Computed values

## amorphous multicomponent oxide with In, Ga and Zn cations in a mole ratio of 3:2:1, O atom (bonded to 3 In and 1 Zn; 3.24 Å from the defect) at interstitial H (charge -1; as a hydroxyl; nearest metals Ga at 2.4 Å, Ga at 2.5 Å, Zn at 2.5 Å, In at 2.7 Å and In at 2.7 Å)
DFT (r2SCAN) results
remark: not checked against measurements; a learned potential made the glass; it may ionize in a larger cell; metals trap two of the electrons, and in HSE06 such forms are almost never as stable as charge +1; without the cell's charged background, about 0.2 eV higher per unit of positive charge; with the core hole its sign may differ
O 1s BE shift (initial state only) vs. mean O BE of the defect-free film: 0.03 eV
O 1s binding energy shift in the initial-state approximation, relative to the same atom without the defect: -0.05 eV

## indium gallium oxide (amorphous, 2 In per 1 Ga), O atom (bonded to 3 In; 3.76 Å from the defect) at interstitial H (charge +1; as a hydroxyl; nearest metals In at 2.3 Å, Ga at 2.4 Å, Ga at 2.7 Å, In at 3.0 Å and In at 3.2 Å)
DFT (r2SCAN) results
remark: not checked against measurements; a learned potential made the glass; without the cell's charged background, about 0.2 eV higher per unit of positive charge; with the core hole its sign may differ
O 1s BE shift (initial state only) vs. mean O BE of the defect-free film: -0.01 eV
O 1s binding energy shift in the initial-state approximation, relative to the same atom without the defect: 0.26 eV

## amorphous In-Zn oxide (In:Zn = 1:1), O atom (bonded to 3 In and 1 Zn; 2.98 Å from the defect) at interstitial H (charge -1; as H on metal; nearest metals Zn at 1.6 Å, In at 2.0 Å, In at 2.7 Å, Zn at 2.7 Å and Zn at 2.8 Å)
DFT (r2SCAN) results
remark: not checked against measurements; a learned potential made the glass; usually not the lowest form at this charge; includes a lasting rearrangement of the glass; without the cell's charged background, about 0.2 eV higher per unit of positive charge; with the core hole its sign may differ
O 1s BE shift (initial state only) vs. mean O BE of the defect-free film: 0.17 eV
O 1s binding energy shift in the initial-state approximation, relative to the same atom without the defect: 0.24 eV

## indium gallium oxide (amorphous, 1 In per 2 Ga), O atom (bonded to 2 In and 2 Ga; 2.89 Å from the defect) at an O vacancy (charge +2; the missing O was bonded to 1 In and 3 Ga; nearest metals Ga at 1.8 Å, Ga at 2.3 Å, In at 2.8 Å, Ga at 3.2 Å and Ga at 3.5 Å)
DFT (r2SCAN) results
remark: not checked against measurements; a learned potential made the glass; without the cell's charged background, about 0.2 eV higher per unit of positive charge; with the core hole its sign may differ
O 1s BE shift (initial state only) vs. mean O BE of the defect-free film: -0.16 eV
O 1s binding energy shift in the initial-state approximation, relative to the same atom without the defect: -0.13 eV

## amorphous multicomponent oxide with In, Ga and Zn cations in a mole ratio of 2:1:3, O atom (bonded to 1 In and 3 Zn; 2.87 Å from the defect) at an O vacancy holding two H (charge 0; as two H on metals; the missing O was bonded to 4 In; nearest metals In at 2.2 Å, In at 2.3 Å, In at 2.4 Å, In at 2.8 Å and Zn at 3.0 Å)
DFT (r2SCAN) results
remark: not checked against measurements; a learned potential made the glass; with the core hole its sign may differ
O 1s BE shift (initial state only) vs. mean O BE of the defect-free film: -0.74 eV
O 1s binding energy shift in the initial-state approximation, relative to the same atom without the defect: -0.21 eV

## indium zinc oxide (amorphous, 2 In per 1 Zn), O atom (bonded to 3 In; 3.11 Å from the defect) at interstitial H (charge -1; as H on metal; nearest metals Zn at 1.6 Å, Zn at 2.2 Å, Zn at 2.7 Å, In at 2.8 Å and Zn at 3.0 Å)
DFT (r2SCAN) results
remark: not checked against measurements; a learned potential made the glass; usually not the lowest form at this charge; includes a lasting rearrangement of the glass; without the cell's charged background, about 0.2 eV higher per unit of positive charge; with the core hole its sign may differ
O 1s BE shift (initial state only) vs. mean O BE of the defect-free film: -0.37 eV
O 1s binding energy shift in the initial-state approximation, relative to the same atom without the defect: 0.09 eV

## amorphous In-Ga oxide (In:Ga = 1:5), O atom (bonded to 1 In and 2 Ga; 3.37 Å from the defect) at interstitial H (charge +1; as a hydroxyl; nearest metals Ga at 2.4 Å, Ga at 2.5 Å, Ga at 2.6 Å, Ga at 3.0 Å and Ga at 3.4 Å)
DFT (r2SCAN) results
remark: not checked against measurements; a learned potential made the glass; without the cell's charged background, about 0.2 eV higher per unit of positive charge; with the core hole its sign may differ
O 1s BE shift (initial state only) vs. mean O BE of the defect-free film: 0.14 eV
O 1s binding energy shift in the initial-state approximation, relative to the same atom without the defect: 0.16 eV

## indium gallium oxide (amorphous, 1 In per 1 Ga), O atom (bonded to 1 In and 2 Ga; 3.02 Å from the defect) at an O vacancy with one H 3.2 Å away (charge -1; as H on metal; the missing O was bonded to 1 In and 2 Ga; the metals nearest to the vacant site are In at 1.7 Å, Ga at 1.7 Å, Ga at 2.2 Å, Ga at 2.6 Å and Ga at 3.5 Å)
DFT (r2SCAN) results
remark: not checked against measurements; a learned potential made the glass; metals trap two of the electrons, and in HSE06 such forms are almost never as stable as charge +1; includes a lasting rearrangement of the glass; without the cell's charged background, about 0.2 eV higher per unit of positive charge; with the core hole its sign may differ
O 1s BE shift (initial state only) vs. mean O BE of the defect-free film: 0.10 eV
O 1s binding energy shift in the initial-state approximation, relative to the same atom without the defect: 0.01 eV

## indium zinc oxide (amorphous, 1 In per 2 Zn), O atom (bonded to 1 In and 3 Zn; 2.41 Å from the defect) at an O vacancy holding two H (charge 0; as two H on metals; the missing O was bonded to 1 In and 3 Zn; nearest metals Zn at 1.8 Å, In at 1.8 Å, Zn at 2.2 Å, Zn at 2.7 Å and In at 3.2 Å)
DFT (r2SCAN) results
remark: not checked against measurements; a learned potential made the glass; with the core hole its sign may differ
O 1s BE shift (initial state only) vs. mean O BE of the defect-free film: 0.22 eV
O 1s binding energy shift in the initial-state approximation, relative to the same atom without the defect: 0.26 eV

## gallium zinc oxide (amorphous, 1 Ga per 1 Zn), O atom (bonded to 2 Ga and 1 Zn; 3.55 Å from the defect) at an O vacancy (charge +2; the missing O was bonded to 1 Ga and 3 Zn; nearest metals Ga at 2.1 Å, Zn at 2.7 Å, Zn at 2.8 Å, Zn at 2.9 Å and Ga at 3.2 Å)
DFT (r2SCAN) results
remark: not checked against measurements; a learned potential made the glass; includes a lasting rearrangement of the glass; without the cell's charged background, about 0.2 eV higher per unit of positive charge; with the core hole its sign may differ
O 1s BE shift (initial state only) vs. mean O BE of the defect-free film: 0.09 eV
O 1s binding energy shift in the initial-state approximation, relative to the same atom without the defect: 0.01 eV

## amorphous multicomponent oxide with In, Ga and Zn cations in a mole ratio of 1:1:4, O atom (bonded to 1 In, 1 Ga and 1 Zn; 2.81 Å from the defect) at an O vacancy holding one H (charge -1; as H on metal; the missing O was bonded to 1 Ga and 2 Zn; nearest metals Zn at 1.4 Å, Ga at 1.8 Å, Zn at 2.0 Å, Zn at 3.4 Å and In at 3.6 Å)
DFT (r2SCAN) results
remark: not checked against measurements; a learned potential made the glass; it may ionize in a larger cell; metals trap two of the electrons, and in HSE06 such forms are almost never as stable as charge +1; without the cell's charged background, about 0.2 eV higher per unit of positive charge; with the core hole its sign may differ
O 1s BE shift (initial state only) vs. mean O BE of the defect-free film: -0.30 eV
O 1s binding energy shift in the initial-state approximation, relative to the same atom without the defect: -0.11 eV

## low-density amorphous structure of InGaZnO₄ at 5.24 grams per cubic centimetre, O atom (bonded to 2 Ga and 1 Zn; 3.36 Å from the defect) at interstitial H (charge -1; as a hydroxyl; nearest metals Zn at 2.6 Å, In at 2.7 Å, Ga at 3.4 Å, Ga at 3.5 Å and Zn at 3.6 Å)
DFT (r2SCAN) results
remark: not checked against measurements; a learned potential made the glass; metals trap two of the electrons, and in HSE06 such forms are almost never as stable as charge +1; includes a lasting rearrangement of the glass; without the cell's charged background, about 0.2 eV higher per unit of positive charge; with the core hole its sign may differ
O 1s BE shift (initial state only) vs. mean O BE of the defect-free film: -0.09 eV
O 1s binding energy shift in the initial-state approximation, relative to the same atom without the defect: -0.11 eV

## amorphous In-Ga-Zn oxide (In:Ga:Zn = 2:3:1), O atom (bonded to 2 In and 1 Ga; 2.79 Å from the defect) at interstitial H (charge +1; as a hydroxyl; nearest metals Ga at 2.4 Å, Ga at 2.5 Å, Ga at 2.9 Å, Ga at 2.9 Å and In at 3.4 Å)
DFT (r2SCAN) results
remark: not checked against measurements; a learned potential made the glass; without the cell's charged background, about 0.2 eV higher per unit of positive charge; with the core hole its sign may differ
O 1s BE shift (initial state only) vs. mean O BE of the defect-free film: -0.59 eV
O 1s binding energy shift in the initial-state approximation, relative to the same atom without the defect: -0.03 eV

## gallium zinc oxide (amorphous, 1 Ga per 5 Zn), O atom (bonded to 1 Ga and 2 Zn; 3.63 Å from the defect) at interstitial H (charge -1; as a hydroxyl; nearest metals Zn at 2.3 Å, Zn at 2.3 Å, Ga at 2.4 Å, Zn at 2.4 Å and Zn at 2.6 Å)
DFT (r2SCAN) results
remark: not checked against measurements; a learned potential made the glass; it may ionize in a larger cell; metals trap two of the electrons, and in HSE06 such forms are almost never as stable as charge +1; without the cell's charged background, about 0.2 eV higher per unit of positive charge; with the core hole its sign may differ
O 1s BE shift (initial state only) vs. mean O BE of the defect-free film: -0.34 eV
O 1s binding energy shift in the initial-state approximation, relative to the same atom without the defect: 0.03 eV

## amorphous multicomponent oxide with In, Ga and Zn cations in a mole ratio of 1:3:6, O atom (bonded to 1 In and 3 Zn; 3.79 Å from the defect) at interstitial H (charge -1; as H on metal; nearest metals Zn at 1.6 Å, Zn at 1.8 Å, Zn at 2.6 Å, Ga at 2.9 Å and Ga at 3.4 Å)
DFT (r2SCAN) results
remark: not checked against measurements; a learned potential made the glass; usually not the lowest form at this charge; includes a lasting rearrangement of the glass; without the cell's charged background, about 0.2 eV higher per unit of positive charge; with the core hole its sign may differ
O 1s BE shift (initial state only) vs. mean O BE of the defect-free film: -0.58 eV
O 1s binding energy shift in the initial-state approximation, relative to the same atom without the defect: 0.01 eV

## amorphous In-Ga-Zn oxide (In:Ga:Zn = 4:1:1), O atom (bonded to 3 In; 2.83 Å from the defect) at an O vacancy holding one H (charge -1; as H on metal; the missing O was bonded to 4 In; nearest metals In at 1.9 Å, In at 1.9 Å, In at 2.2 Å, In at 2.7 Å and In at 3.9 Å)
DFT (r2SCAN) results
remark: not checked against measurements; a learned potential made the glass; it may ionize in a larger cell; metals trap two of the electrons, and in HSE06 such forms are almost never as stable as charge +1; without the cell's charged background, about 0.2 eV higher per unit of positive charge; with the core hole its sign may differ
O 1s BE shift (initial state only) vs. mean O BE of the defect-free film: -0.64 eV
O 1s binding energy shift in the initial-state approximation, relative to the same atom without the defect: -0.12 eV